Calculated properties

bare Pt(111) surface, reaction Ru(dmpd)2 → Ru(dmpd)* + dmpd* (Ru(dmpd)2 = bis(2,4-dimethylpentadienyl)ruthenium), 1.07 nm² supercell by r²SCAN+rVV10 (remark: this method missed its lab check on barriers; a higher saddle may lie on the way; an unconfirmed saddle; its electronic state is in doubt; the adsorbed molecule has a nearly broken bond) => energy barrier with respect to the adsorbed state 1.89 eV
bare Cu(100) surface, MoCl5 adsorbed on a full inhibitor layer of (dimethylamino)trimethylsilane (bound by SiMe3(NMe2) → SiC5H14N* + ½ H2; 2.0 per nm²), supercell area 1.01 nm², p_gas = 10 Pa by transition-state theory on optB88-vdW//r²SCAN+rVV10 (remark: not checked against measurements; the adsorbed precursor is ionized, so this holds only at about one per cell; with estimated vibrations) => log10(equilibrium coverage) of the molecularly adsorbed species at 400 °C, as a fraction of sites and with reactions neglected -1.2
bare W(110) surface, reaction HfCp(OMe)3 → Hf(C5H5)(OMe)2* + OMe* (HfCp(OMe)3 = (cyclopentadienyl)trimethoxohafnium) at a full inhibitor layer of aniline (bound by aniline → C6H6N* + ½ H2; 2.7 per nm²), 1.48 nm² supercell by rev-vdW-DF2//r²SCAN+rVV10 (remark: not checked against measurements; from a constrained structure, not a true saddle) => ΔETS (vs. separated reactants) 2.32 eV, energy barrier with respect to the adsorbed state 3.08 eV, TS energy on the inhibited surface relative to that on the uninhibited surface, each at its best site 5.09 eV
amorphous HfO2 with 6.7 OH/nm², reaction O-H* + HfCpCl3 → O-Hf(C5H5)Cl2* + HCl (HfCpCl3 = trichloro(cyclopentadienyl)hafnium) at a full inhibitor layer of aniline (bound by aniline + OH* → C6H6N* + H2O; 4.2 per nm²), less one molecule per cell,, supercell area 1.19 nm², p_gas = 10 Pa by transition-state theory on r²SCAN+rVV10 (remark: not checked against measurements; from a constrained structure, not a true saddle; one patch of a glass that a learned potential made; other bonds change too; the true top may be higher; with estimated vibrations) => log10(net TOF / s⁻¹) at 150 °C, without competing reactions -6.7, log10(net TOF / s⁻¹) at 250 °C, without competing reactions -5.9, log10(net TOF / s⁻¹) at 350 °C, without competing reactions -5.4
bare Ru(0001) surface, bis(cyclopentadienyl)dimethylhafnium adsorbed on a full inhibitor layer of 3-hexyne (bound by hexyne → C6H9* + ½ H2; 3.2 per nm²), 1.57 nm² supercell by rev-vdW-DF2//r²SCAN+rVV10 (remark: not checked against measurements) => energy of molecular adsorption, with negative values meaning bound -0.58 eV
amorphous Al2O3 with 7.2 OH/nm², reaction Ru(dmpd)2 → Ru(dmpd)* + dmpd* (Ru(dmpd)2 = bis(2,4-dimethylpentadienyl)ruthenium), 2.22 nm² supercell by ωB97M-V//r²SCAN+rVV10 (remark: r2SCAN+rVV10 missed its lab check on barriers; a higher saddle may lie on the way; an approximate top, which may be no true saddle; one patch of a glass that a learned potential made; other bonds change too; the slab has a lower form) => energy barrier with respect to the adsorbed state 2.83 eV, ΔETS (vs. separated reactants) 1.59 eV
amorphous SiO2 bearing 4.1 fluorine atoms per square nanometer, bis(cyclopentadienyl)ruthenium adsorbed, supercell area 1.45 nm², p_gas = 10 Pa by transition-state theory on ωB97M-V//r²SCAN+rVV10 (remark: not checked against measurements; one patch of a glass that a learned potential made; the slab has a lower form) => log10(equilibrium coverage) of the molecularly adsorbed species at 250 °C, as a fraction of sites and with reactions neglected -6.5
amorphous WO3 with 4.1 OH per nm² (a model of tungsten's native oxide), carrying the product of Mo(C6H6)2 → Mo(C6H6)* + C6H6, reaction Mo(C6H6)* + H2 → MoH(C6H6)* + H* (with that H on an atom that held the fragment), supercell area 1.46 nm², p_gas = 10 Pa by transition-state theory on r²SCAN+rVV10 (remark: not checked against measurements; a higher saddle may lie on the way; a lower path may exist; a spin crossing wasn't calculated; its electronic state is in doubt; one patch of a glass that a learned potential made; the precursor's own reaction is doubtful; the product can fall back, so it assumes a further step that takes 1 s; with estimated vibrations) => log10(net TOF / s⁻¹) at 150 °C, without competing reactions -15.0, log10(net TOF / s⁻¹) at 250 °C, without competing reactions -13.9, log10(net TOF / s⁻¹) at 350 °C, without competing reactions -13.2, log10(net TOF / s⁻¹) at 450 °C, without competing reactions -12.6
F/NH-terminated amorphous Si3N4 (4.3 F nm⁻², 4.3 NH nm⁻²), reaction Hf(NEtMe)4 → Hf(NEtMe)3* + NEtMe* (opening one of the surface's Si-N bonds; Hf(NEtMe)4 = tetrakis(ethylmethylamido)hafnium), supercell area 1.16 nm², p_gas = 10 Pa by transition-state theory on r²SCAN+rVV10 (remark: this method missed its lab check on sticking probabilities; a higher saddle may lie on the way; a lower path may exist; crowded by its periodic images; its edge-sharing tetrahedra may be unusually reactive; one patch of a glass that a learned potential made; the slab has a lower form) => log10 A (s⁻¹), reaction from the adsorbed state, 250 °C 12.4
Si0.5Ge0.5(100) with Si–Ge dimers each carrying OH on the Si and H on the Ge, the OH alternating sides along the row, reaction O-[C3H9Si]* + MoCl5 → O-MoCl4* + [C3H9Si]Cl at a full inhibitor layer of (dimethylamino)trimethylsilane (bound by SiMe3(NMe2) + H* → SiC3H9* + C2H7N; 3.3 per nm²), 1.22 nm² supercell by HSE06-D3(BJ)//r²SCAN+rVV10 (remark: not checked against measurements; one random arrangement of the alloy) => reaction energy from the separated reactants to the separated products -0.80 eV
TiN (100), bare, reaction Rh(acac)3 → Rh(acac)2* + acac* (Rh(acac)3 = tris(acetylacetonato)rhodium), 1.78 nm² supercell by r²SCAN+rVV10 (remark: this method missed its lab check on barriers; a higher saddle may lie on the way; crowded by its periodic images; the adsorbed molecule has a nearly broken bond) => energy barrier with respect to the adsorbed state 0.73 eV
amorphous MoO3 with 4.1 OH per nm² (a model of molybdenum's native oxide), carrying the product of Ru(PhEt)(Et-chd) → Ru(PhEt)* + Et-chd, reaction Ru(PhEt)* + H2 → RuH(PhEt)* + H* (with that H on an atom that held the fragment), 1.46 nm² cell, gas at 10 Pa by transition-state theory on r²SCAN+rVV10 (remark: not checked against measurements; a lower path may exist; a structure isn't fully relaxed; from a constrained structure, not a true saddle; includes a rearrangement of the surface; its electronic state is in doubt; one patch of a glass that a learned potential made; the precursor's own reaction is doubtful; the product can fall back, so it assumes a further step that takes 1 s; with estimated vibrations) => log10(net TOF / s⁻¹) at 150 °C, without competing reactions -9.7, log10(net TOF / s⁻¹) at 250 °C, without competing reactions -9.8, log10(net TOF / s⁻¹) at 350 °C, without competing reactions -9.8, log10(net TOF / s⁻¹) at 450 °C, without competing reactions -9.9
bare Mo(110), reaction [C6H5N]H* + Al(iBu)3 → [C6H5N]Al(iBu)2* + isobutane (Al(iBu)3 = triisobutylaluminium) at a full inhibitor layer of aniline (bound by aniline → C6H6N* + ½ H2; 2.6 per nm²), 1.54 nm² cell, gas at 10 Pa by transition-state theory on rev-vdW-DF2//r²SCAN+rVV10 (remark: not checked against measurements; with estimated vibrations) => Arrhenius activation energy of the reaction from the adsorbed state at 250 °C 0.92 eV, log k (base 10, k in s⁻¹) for the surface reaction from the adsorbed state at 250 °C 3.0, lg(k_rev/s⁻¹), T = 250 °C -3.7, Arrhenius activation energy for desorption of the gaseous product at 250 °C 0.49 eV, log10[k_des(product) (s⁻¹)] at 250 °C 11.4, log10 of the reactive uptake coefficient at 250 °C -7.9
amorphous Ta2O5 with 4.7 OH/nm², reaction O-[C5H13O2Si]* + MoCl5 → O-MoCl4* + [C5H13O2Si]Cl at a full inhibitor layer of trimethoxy(propyl)silane (bound by Si(nPr)(OMe)3 + H* → SiC5H13O2* + CH4O; 1.6 per nm²), less one molecule per cell,, supercell area 1.27 nm², p_gas = 10 Pa by transition-state theory on rev-vdW-DF2//r²SCAN+rVV10 (remark: not checked against measurements; a higher saddle may lie on the way; from a constrained structure, not a true saddle; one patch of a glass that a learned potential made; the slab has a lower form; with estimated vibrations) => log k (base 10, k in s⁻¹) for the surface reaction from the adsorbed state at 400 °C -9.5
Si(100)-(2×1), with one NH2 and one H on each dimer, and every NH2 on the same side of the row, reaction Si-H* + MoCl5 → Si-Cl* + MoHCl4 at a full inhibitor layer of butanethiol (bound by BuSH + NH2* → C4H9S* + NH3; 3.4 per nm²), less one molecule per cell,, 1.18 nm² cell, gas at 10 Pa by transition-state theory on optB88-vdW//r²SCAN+rVV10 (remark: not checked against measurements; with estimated vibrations) => log10[k_des(product) (s⁻¹)] at 400 °C 13.1
H-terminated Ge(100)-(2×1), one H per surface dimer atom, reaction Ge-H* + Hf(NMe2)4 → Ge-NMe2* + HfH(NMe2)3 (Hf(NMe2)4 = tetrakis(dimethylamido)hafnium), supercell area 1.28 nm², p_gas = 10 Pa by transition-state theory on ωB97M-V//r²SCAN+rVV10 (remark: r2SCAN+rVV10 missed its lab check on sticking probabilities; a lower path may exist; with estimated vibrations) => log10(net TOF / s⁻¹) at 150 °C, without competing reactions -6.2, log10(net TOF / s⁻¹) at 250 °C, without competing reactions -5.0, log10(net TOF / s⁻¹) at 350 °C, without competing reactions -4.5, log10(net TOF / s⁻¹) at 450 °C, without competing reactions -4.1
bare Co(0001), reaction [C2H3O2]* + CoCp2 → C5H5* + [C2H3O2]Co(C5H5)* (CoCp2 = bis(cyclopentadienyl)cobalt) at a full inhibitor layer of acetic acid (bound by AcOH → C2H3O2* + ½ H2; 6.8 per nm²), 1.47 nm² cell by optB88-vdW//r²SCAN+rVV10 (remark: not checked against measurements; a structure isn't fully relaxed; from a constrained structure, not a true saddle) => ΔETS (vs. separated reactants) 3.33 eV
bare Ir(111) surface, reaction HfCl4 → HfCl3* + Cl* at a full inhibitor layer of aniline (bound by aniline → aniline*; 1.3 per nm²), less one molecule per cell,, 1.59 nm² supercell by r²SCAN+rVV10 => Bader net atomic charge of the reacting Ir at the saddle point 0.02 e, Bader net atomic charge of the reacting Hf at the saddle point 2.23 e, Bader net atomic charge of the reacting Cl at the saddle point -0.49 e
wurtzite CoO(0001) with 5.7 bridging OH per nm² (a model of cobalt's native oxide), carrying the product of MoOF4 → MoOF3* + F*, reaction MoOF3* + H2 → MoHF3(OH)*, 1.40 nm² supercell by optB88-vdW//r²SCAN+rVV10 (remark: not checked against measurements; the precursor's own reaction is doubtful; this method nearly closes the oxide's gap) => energy barrier with respect to the adsorbed state 1.66 eV, ΔETS (vs. separated reactants) 1.55 eV, reaction energy to the adsorbed products, relative to the separated reactants 0.92 eV
disordered RuO2 layer on Ru(0001), with 3.8 OH per nm² (a model of ruthenium's native oxide), reaction C2H3O2* → C2H3O* + O* at a full inhibitor layer of acetic acid (bound by AcOH + OH* → C2H3O2* + H2O; 3.8 per nm²), 1.57 nm² cell by optB88-vdW//r²SCAN+rVV10 (remark: r2SCAN+rVV10 missed its lab check on layers' densities and losses; a lower path may exist; its electronic state is in doubt; one patch of a glass that a learned potential made) => energy barrier 2.00 eV